First-principles data

hexagonal ZnHgS2 in P63mc, no. 186, ε = +2.4% along [11-20], all other strain components zero by WC → calculated bandgap 0.4 eV